cubic LiNbOsSn(1 1 0) surface (F-43m), 13.4 Å film by HSE06 hybrid DFT (remark: doubtful) -> work function 3.86 eV